the reaction HCO* → CO* + H* on Pt(111) by optB88-vdW//rev-vdW-DF2 (remark: the same calculation in rev-vdW-DF2 missed its lab check) => intrinsic activation energy of the surface step, from the adsorbed reactant 0.32 eV
cubic calcium difluoride, lanthanum on the calcium site, charge +1, atom: F with 1 La at 2.39 Å and 3 Ca at 2.40 Å, 2.4 Å from the defect by r²SCAN => ground-state partial charge on fluorine from Bader analysis -0.83 e, Bader charge difference Δq of F (defective minus pristine crystal) 0.02 e
zinc monoxide (ZnO), platinum interstitial defect by r2SCAN with HSE06 band edges (remark: a lower state may be missing; an unsure finite-size correction) => zero-phonon line energy E_ZPL for capture of an electron by the defect with charge +4 1.94 eV, dFC (electron capture, initial charge state +4) 1.27 eV, average phonon energy ⟨ħω⟩ for electron trapping at a defect of charge +4 12 meV, lower limit of the Huang-Rhys parameter for electron capture at q = +4 102.6, classical NMP barrier (e⁻ capture, initial charge state +4) 0.09 eV, spectral width of the emission at T = 300 K (e⁻ capture, initial q = +4) 0.61 eV
amorphous Si3N4 (NH2: 4.3 nm⁻², NH: 4.3 nm⁻²), O atom (in a molecule with no bond to the surface; bonded to C; accepting an H bond from N) of intact adsorbed HCOOH, adsorbed at a surface density of 0.86 × 10¹⁴ per cm² by r2SCAN on r2SCAN+rVV10 geometries (remark: one small patch, and a learned potential made the glass; the surface is metastable, as it has a lower form) => Bader effective charge of oxygen in the ground state -1.22 e